{"compound": "titanium disilicide", "system": "(001) surface slab, about 8 Å thick, with Nb for the outermost Ti", "method": "DFT (PBE)", "density of states within about 0.2 eV of the Fermi level [states/eV per atom]": 0.764}
{"compound": "Si2CGe (11-20)", "space_group": "R3m", "system": "6.6 Å film", "method": "revPBE+D3(BJ)", "density of states within about 0.2 eV of the Fermi level [states/eV per atom]": 0.314}
{"compound": "HfTi3N2", "space_group": "Amm2", "system": "(010) surface, 3.5 Å film", "method": "r2SCAN meta-GGA", "density of states within about 0.2 eV of the Fermi level [states/eV per atom]": 0.830}
{"compound": "NbTaC2", "space_group": "R-3m", "method": "DFT-LDA", "density of states within about 0.2 eV of the Fermi level [states/eV per atom]": 0.327, "mean Fermi velocity [10⁵ m/s]": 7.709}
{"compound": "Ni2GeSi (110)", "space_group": "Pmm2", "system": "9.0 Å film", "method": "DFT (PBEsol)", "density of states within about 0.2 eV of the Fermi level [states/eV per atom]": 0.291}
{"compound": "DyPtBi", "space_group": "F-43m", "system": "(110) surface, 4.7 Å film", "method": "DFT (PBEsol)", "density of states within about 0.2 eV of the Fermi level [states/eV per atom]": 2.382, "spin polarisation near the Fermi level [%]": -82.73, "largest spin moment on one atom [μB]": 4.580}
{"compound": "tungsten phosphide (11-20)", "space_group": "P-6m2", "system": "4.8 Å film", "method": "DFT-LDA", "density of states within about 0.2 eV of the Fermi level [states/eV per atom]": 0.286}
{"compound": "MoWN (100)", "space_group": "I-4m2", "system": "8.5 Å film", "method": "rSCAN", "density of states within about 0.2 eV of the Fermi level [states/eV per atom]": 0.496}